DFT results

Crystal  Symmetry  Theory  Average partial charge on magnesium by Bader partitioning [e]  Average partial charge on titanium by Bader partitioning [e]  Average partial charge on gallium by Bader partitioning [e]  Average partial charge on carbon by Bader partitioning [e]
magnesium titanium gallium carbide (MgTi4GaC2)  P-6m2, No. 187  r²SCAN  0.93  1.14  -0.95  -2.23